{"compound": "MoC", "space_group": "P-6m2, #187", "system": "vanadium-for-Mo substitution, rich limits from the elemental reference phases or the onset of spontaneous vacancy formation, neglecting secondary compound phases", "method": "RPBE on r2SCAN geometries", "remark": "not checked against measurements", "dissolution energy of V from bulk V (Mo-rich) [eV]": 0.07, "dissolution energy of V from bulk V (C-rich) [eV]": -0.29}